Calculated properties

## tetragonal SrTiO3 (space group I4/mcm), Mg on Ti's site next to interstitial H, charge -1, atom: O with 1 H at 0.98 Å, 1 Mg at 2.08 Å, 1 Ti at 2.08 Å and 4 Sr at 2.63 to 3.00 Å, 1.0 Å from the defect
PBEsol ΔSCF on r2SCAN geometries results
remark: such values missed their lab check
core-level O 1s binding-energy shift (relative to the same site in the perfect crystal): 1.71 eV
core-level O 1s binding-energy shift (relative to the mean over O's sites in the perfect crystal): 1.72 eV

## bixbyite In2O3 (space group Ia-3), vacancy of In next to a vacancy of O, on the In site with 6 O neighbours at a mean 2.19 Å, net spin 1 μB at charge 0 and 0 μB at charge -1
HISS results
remark: one charge is never the lowest (negative U); such values missed their lab check
vertical emission energy if radiative (electron capture at charge 0): 0.27 eV
vertical photoionization energy (electron release from charge -1): 2.88 eV

## low quartz (SiO<sub>2</sub>), Al<sub>Si</sub>-V<sub>O</sub> complex, total magnetic moment 0 μB for q = +1 and 1 μB for q = 0, metastable configuration at q = +1
HISS results
remark: it has rearranged away from the named sites; one charge is never the lowest (negative U); one vibration describes it poorly; such values missed their lab check
Huang Rhys factor (charge +1, from the geometry of charge 0): 100
effective phonon energy (charge +1, along the +1/0 configuration coordinate): 30 meV
Huang Rhys factor (charge 0, from the geometry of charge +1): 110
effective phonon energy (charge 0, along the +1/0 configuration coordinate): 25 meV
emission width at 0 K (hole capture at charge 0): 0.66 eV

## the reaction MoF6* + SiCl3* → MoF5* + SiCl3F* on Mo/Si-terminated tetragonal MoSi2(110)
r2SCAN+rVV10//rev-vdW-DF2 results
remark: the same calculation in rev-vdW-DF2 missed its lab check; DFT didn't follow the whole path
activation barrier from the separately adsorbed reactants: 0.61 eV

## a 5-atom Mg cluster on bare β-Si3N4(0001), lowest form found, unreacted with the surface
r2SCAN+rVV10 results
remark: this method missed its lab check; the surface is metastable, as it has a lower form; the flat form isn't level
energy per atom relative to the bulk metal: -1.42 eV
binding energy per atom against free atoms (positive if bound): 3.24 eV
energy to split into adsorbed clusters of 3 and 2 atoms: -1.15 eV

## wurtzite AlN (space group P6<sub>3</sub>mc), point defect Os<sub>Al</sub>, charge +3, spin 1, about C3v symmetry, nucleus: N with 4 Al at 1.86 to 1.91 Å, 3.7 Å from the atom with the most spin, mean of 6 alike
r2SCAN on HSE06 geometries results
remark: in a test radical the isotropic part was over 25% off the all-electron value
isotropic ¹⁴N hyperfine coupling a: 0.77 MHz
axial ¹⁴N hyperfine coupling b (A∥ = a + 2b): 0.26 MHz

## MgZnO2 (space group Pmc21), Re on Mg's site, an ordered alloy
DD-RSH-CAM results
highest stable charge: 4 e
lowest stable charge: -1 e

## gas-phase reaction WO(CH<sub>3</sub>O)<sub>2</sub>Cl<sub>2</sub> + CH<sub>3</sub>OH → WO(CH<sub>3</sub>O)<sub>3</sub>Cl + HCl
ωB97M-V//ωB97X-D3(BJ) results
remark: this method missed its lab check on transition metals' reaction enthalpies
reaction enthalpy at 298 K: 6.6 kJ/mol
Gibbs energy of reaction at 100 °C and 1 bar: 8.5 kJ/mol
Gibbs energy of reaction at 200 °C and 1 bar: 9.4 kJ/mol
Gibbs energy of reaction at 300 °C and 1 bar: 10.3 kJ/mol
Gibbs energy of reaction at 400 °C and 1 bar: 11.1 kJ/mol

## glassy Sc<sub>2</sub>O<sub>3</sub>, one He atom, at one cell's bottleneck, in a ring of 4 Sc and 4 O atoms, centred 1.5 Å from the nearest atom of the undisturbed glass, closest contact He to O 2.04 Å, at the transition state
r2SCAN+rVV10 results
remark: a learned potential made the glass
harmonic wavenumber of the guest with the glass held still (highest mode): 760 cm-1
harmonic wavenumber of the guest with the glass held still (2nd highest mode): 550 cm-1

## 4H-SiC (space group P6<sub>3</sub>mc), O<sub>C</sub>-Sc<sub>Si</sub> complex, 4H polytype, charge -1, on the C site with 4 Si at 1.88 to 1.90 Å and the Si site with 4 C at 1.88 to 1.89 Å, atom: Sc with 1 O at 2.11 Å and 3 C at 2.12 to 2.28 Å, part of the defect
r²SCAN results
Bader charge of Sc (ground state): 1.71 e

## interstitially incorporated Sr in amorphous Si<sub>2</sub>N<sub>2</sub>O, in charge state +2, E<sub>F</sub> = (E<sub>VBM</sub> + E<sub>CBM</sub>)/2, averaged over the most favourable site per cell
r2SCAN+rVV10 on r2SCAN geometries results
remark: not checked against measurements; a learned potential made the glass; the guest binds to a flaw of the glass in some cells
solution energy (against bulk Sr): -1.97 eV
solution energy (against a free Sr atom): -3.95 eV

## SnF<sub>4</sub> bulk phase (space group I4/mmm), etch reaction SnF4(s) + 3 C2H6(g) → SnF(C2H5)3(g) + 3 HF(g)
r2SCAN+rVV10 results
overall reaction energy per atom removed: 4.37 eV